Within PBEsol+DMFT, Zr4MoN4 (space group I4/m) is found to have a calculated band gap of 0.0 eV. Within optB88-vdW, rhombohedral ordered Ti0.5Hf0.5N (space group R-3m) (at a pressure of 8 GPa) is found to have a calculated band gap of 0.0 eV. Within HSE06, tetragonal ordered Sc0.8In0.2N (space group I4/m) is found to have a calculated band gap of 2.0 eV. triclinic C7H5Br2NO2 (space group P-1) was studied in M05-2X, where its calculated band gap equals 6.4 eV. triclinic C22H32Se4 (space group P-1) (in the C22H32S4 lattice) was studied in r²SCAN+D3(BJ), where its calculated band gap equals 1.5 eV. Sc5Co4Ga (space group P4/mmm) was studied in LDA, where its calculated band gap equals 0.0 eV. orthorhombic Pb2Hg2MgTe5 (space group Imm2) was studied in r²SCANh, where its calculated band gap equals 1.2 eV. Hg3Zn3Se4Te2 (space group Cm) (+1.6% biaxial strain in the (100) plane, other dimensions held) was studied in HSE06, where its calculated band gap equals 0.7 eV.